Calculated properties

We ran WC on the (110) orthorhombic PtSi surface (Pnma) (d_slab = 6.1 Å) and found that its DOS within ~0.2 eV of EF is 0.377 states/eV per atom.
When a (001) surface slab of Au-Ag-In compound Au6Ag5In (~12 Å thick ({110} of the parent tetragonal lattice), outermost Au replaced by Hg) is calculated with PBEsol (remark: doubtful), the DOS within ~0.2 eV of EF is 0.300 states/eV per atom.
We ran HSE06 on a (001)-oriented surface of cubic cobalt selenide (CoSe2) (Fd-3m) (d_slab = 11.9 Å) and found that its DOS within ~0.2 eV of EF is 0.433 states/eV per atom.
We ran vdW-DF-C09 on tetragonal Fe-Pt-Cu compound FePtCu2 (I-4m2) and found that its DOS within ~0.2 eV of EF is 0.803 states/eV per atom, its mean Fermi velocity ⟨vF⟩ is 2.735 10⁵ m/s, its spin polarization P close to the Fermi level is -65.18 % and its max. atomic spin moment ms is 2.997 μ_B.